Compound  Symmetry  System  Theory  Remark  Result  lab value
Pt₂AgZn₂  -  film, in (100) orientation,, roughly 7 angstroms thick, using the ordered phase's crystallographic axes, outermost platinum atoms replaced by palladium  DFT (LDA)  -  density of states within about 0.2 eV of the Fermi level 0.338 states/eV per atom  -
trigonal RuTlTeO₆  P312, #149  neutral native O interstitial, 27-atom supercell, referenced to the pure elements  DFT (r2SCAN)  doubtful: it includes the strain energy of another functional's geometry  formation energy 1.73 eV  -
LaZnAl  Pnma  (110) surface, 7.9 Å film  vdW-DF3-opt1  -  work function 3.25 eV  -
Y2Pd5Cu5  Pmmm  Cd substituting for Pd (next to 4 Cu, 5 Pd and 3 Y), 1 in 10  hybrid DFT (HSE06)  -  density of states within about 0.4 eV of the Fermi level 0.309 states/eV per atom  -
SrLaCoH6  F-43m  -  DFT (r2SCAN)  -  density of states within about 0.4 eV of the Fermi level 0.048 states/eV per atom; spin polarisation near the Fermi level 1.40 %  -
rutile iridium dioxide  -  As at the O position, 1 out of 16  mBEEF  -  density of states within about 0.4 eV of the Fermi level 0.465 states/eV per atom  -
Mg6La2Ge3  P-62m  -  DFT (r2SCAN)  -  density of states within about 0.4 eV of the Fermi level 0.190 states/eV per atom  -
orthorhombic V₄NiGa (010) surface  Cmmm, #65  film thickness 18.6 Å  DFT (r2SCAN)  -  density of states within about 0.2 eV of the Fermi level 0.927 states/eV per atom  -
tetragonal SrPdTe (110) surface  I4₁md, #109  film thickness 18.8 Å  hybrid DFT (HSE06)  -  calculated band gap 0.93 eV  -
W3Mo3Al2  R32  -  rSCAN  -  density of states within about 0.4 eV of the Fermi level 0.387 states/eV per atom  -
rhombohedral yttrium sesquiselenide (101̄1) surface  R3̄c, #167  film thickness 5.9 Å  MS0  -  ionization potential 5.38 eV  -
tetragonal MgMo₄Ir₅  P4/mmm, #123  -  hybrid DFT (HSE06)  -  calculated band gap 0.00 eV  -
orthorhombic ordered Cs₀.₅Rb₀.₅Na₂As₀.₂₅P₀.₇₅  Fmm2, #42  -  DFT (PBEsol)  -  energy of mixing from CsRbNa4As2 and CsRbNa4P2 in the Pmm2 structure 0.210 meV/atom  -
NaCuC2  P4/mmm  (110) surface, 10.5 Å film  HISS  -  calculated smallest direct gap 2.923 eV  -
AlB2-type manganese diboride  -  Mg at the Mn position, 1 out of 8  DFT (PBEsol)  -  substitution energy 1.28 eV  -
monoclinic germanium carbide  P2/m, #10  -  rVV10  -  lattice constant a 5.901 Å; lattice constant b 3.342 Å; lattice constant c 6.877 Å  -
NiTaO4  I41md  (100) surface, 9.8 Å film  HISS  -  calculated band gap 1.90 eV  -
GeSi3C3Sn  Amm2  As substituting for C (4-fold site), 1 in 12  DFT (PBEsol)  -  density of states within about 0.4 eV of the Fermi level 0.148 states/eV per atom  -
monoclinic Zr₂NiGe₂  C2/m, #12  -  DFT (PBEsol)  -  density of states within about 0.4 eV of the Fermi level 0.522 states/eV per atom  -
tetragonal K₄H₃F  I4/mmm, #139  neutral vacant K site (next to 2 F and 4 H), calculated in a cell of 32 atoms  DFT (r2SCAN)  doubtful  net spin moment of the cell 0.999 μB  -
monoclinic Si₄CSn₂Ge  Cm, #8  -  DFT (r2SCAN)  -  volume 20.8 Å³/atom  -
orthorhombic Cd₂ZnS₃ (010) surface  Pmn2₁, #31  film thickness 12.1 Å  GAM  doubtful: it includes the strain energy of another functional's geometry  surface energy 0.41 J/m2  -
orthorhombic scandium sesquisulfide  Fddd, #70  -  HISS  -  calculated band gap 2.49 eV  band gap 2.8 eV
tetragonal Li₂InSbSe₄  I4̄m2, #119  -  DFT (PBEsol)  -  density of states within about 0.4 eV of the Fermi level 0.153 states/eV per atom; highest zone-centre vibration of the computed cell 215.1 cm⁻¹; shear modulus (Hill average) 30.54 GPa; Young's modulus (Hill average) 75.39 GPa; Poisson's ratio (Hill average) 0.234; longitudinal speed of sound in a polycrystal 4.091 km/s  -
cubic NiAu₇  Fm3̄m, #225  neutral vacant Au site (next to 12 Au), in the nickel-rich limit, using a cell of 32 atoms  rMS-RPBEl  doubtful: it includes the strain energy of another functional's geometry  formation energy 0.51 eV  -
rhombohedral Zr₂Ni₃Sn₂ (112̄0) surface  R3m, #160  film thickness 4.3 Å  DFT (PBEsol)  -  work function 4.12 eV  -
monoclinic YMn₃Al₂Ga₂O₁₂  C2/m, #12  -  vdW-DF-cx+U  not the ground state  magnetic moment 0.60 μB/atom  -
PdAgF4  P21/c  -  DFT (r2SCAN)  -  formation energy -1.40 eV/atom  -
monoclinic SrCa₈Mg₄  C2/m, #12  -  DFT (PBEsol)  -  density of states within about 0.4 eV of the Fermi level 1.042 states/eV per atom  -
monoclinic Ca₃Ag₆Sn₄Si₂  C2/m, #12  -  vdW-DF  -  calculated band gap 0.00 eV  -
cubic titanium(IV) sulfide  -  Ni at the Ti position, 1 out of 16  hybrid DFT (HSE06)  -  calculated widest gap near the Fermi level 0.271 eV; calculated gap between filled and empty levels 0.271 eV  undoped TiS2 (CdI2 type, P-3m1): band gap 0.3 eV (single crystal)
tetragonal RaCdSbF  P4/nmm, #129  neutral antisite Ra on the Cd sublattice, calculated in a cell of 32 atoms  r2SCAN+D3(BJ)-ATM  -  calculated widest gap near the Fermi level 0.703 eV; calculated gap between filled and empty levels 0.703 eV  -